Computed values

We ran r²SCAN on r²SCAN+rVV10 geometries on a free-standing (101) slab of tetragonal (P42/nmc) Hf₀.₅Zr₀.₅O₂ with 6 cation layers (3.6 × 3.6 × 5.2 Å indexing cell, Hf,Zr alternating planes, bare, 2 Sm_Hf with 1 V_O per 45 Å² cell, dopants in the sub-surface cation layer) (remark: the same calculation in r2SCAN+rVV10 missed its lab check; the doped film is only metastable with the dopants in the middle; includes a rearrangement of a face with the dopants in the middle) and found that its E_seg (vs. film center, < 0 favorable) is -0.522 eV per Sm. When a free-standing (110) film of 6 cation layers cut from rutile (P42/mnm) TiO2 (2×1 cell, bare, doped with 2 Sm for Ti and 1 O vacancy per 38 Å² cell, dopants in the outermost cation layer) is calculated with r²SCAN on r²SCAN+rVV10 geometries (remark: the same calculation in r2SCAN+rVV10 missed its lab check; includes a lasting rearrangement of the host), the E_seg (vs. film center, < 0 favorable) is -0.312 eV per Sm. When a polar o-phase (Pca21) HfO₂ (001) film with 6 layers of metal ions and vacuum on both sides (polar axis [001], 1×2 slab with 2 OH⁻ added to the positively poled face and 2 H⁺ to the negatively poled face, 2 Hf replaced by Sm and 1 O removed per 52 Å² cell, Sm in the outermost cation layer of the negatively poled face) is calculated with r²SCAN on r²SCAN+rVV10 geometries (remark: the same calculation in r2SCAN+rVV10 missed its lab check; the doped film is only metastable with the dopants in the middle; includes a rearrangement of a face with the dopants in the middle), the E_seg (vs. film center, < 0 favorable) is -0.494 eV per Sm.